Calculated properties

crystal; system; functional; remark; result
interstitial C at the Σ5 (310)[001] symmetric tilt grain boundary in fluorite NiSi2; one solute atom per 0.92 nm²; RPBE; not checked against measurements; segregation energy at the most stable site, relative to an interstitial site in bulk NiSi2 (negative = favourable) -2.01 eV
interstitial O at the Si-terminated NiSi2(111)–Ta-terminated WC-type TaN(0001) coincidence boundary; minimum-energy interstitial site, 1 solute atom/0.88 nm², supercell matching 7:12 surface cells, rotation θ = 10.9°, ε(TaN) = -1%, -1%; r2SCAN; "not checked against measurements; an idealized interface, with no sites tried inside the TaN"; E_segr vs interstitial solute in bulk NiSi2 (<0 = bound) -1.94 eV
interstitial N at the Si-terminated NiSi2(111)/Si-terminated 3C-SiC(111) coincidence interface; minimum-energy interstitial site, 1 solute atom/1.13 nm², supercell matching 9:13 surface cells, rotation θ = 13.9°, ε(SiC) = 2.9%, 2.9%; r2SCAN; "not checked against measurements; an idealized interface, with no sites tried inside the SiC"; E_segr vs interstitial solute in bulk NiSi2 (<0 = bound) -1.96 eV
interstitial N at the coincidence interface of Si-terminated NiSi2(111) with Ti-terminated TiN(111); one solute atom per 0.88 nm², matched at 7:12 surface cells, rotated by 10.9°, TiN strained by -2.8% and -2.8%; PBEsol; "not checked against measurements; an idealized interface, with no sites tried inside the TiN"; segregation energy at the most stable site, relative to an interstitial site in bulk NiSi2 (negative = favourable) -2.21 eV